Calculated properties

Task: estimate the WC result for In2Ga4PSb5 (space group No. 156).
Answer: calculated band gap 0.00 eV

Task: estimate the AM05 result for SnV3CGe3 (space group No. 156) (in the SnSi3CGe3 lattice).
Answer: net magnetic moment 0.28 μB/atom

Q: What does DFT-r2SCAN give for HgCu4 (space group I4/m) (+2% uniaxial strain along [110])?
A: The lattice constant c is 3.644 Å, the density is 11.30 g/cm³, the mean distance to the nearest neighbour is 2.573 Å, the shortest distance from Cu to its first shell of neighbours is 2.546 Å, the longest distance from Cu to its first shell of neighbours is 2.848 Å and the mean transverse strain is -0.789 %.

Q: What does DFT-r2SCAN give for SrTiPt2Ga (space group No. 119) (biaxially strained by -1.5% in the (001) plane)?
A: The lattice constant a is 4.106 Å, the lattice constant c is 11.76 Å, the density is 9.972 g/cm³, the mean distance to the nearest neighbour is 2.710 Å, the shortest distance from Ga to its first shell of neighbours is 2.585 Å and the longest distance from Ga to its first shell of neighbours is 2.585 Å.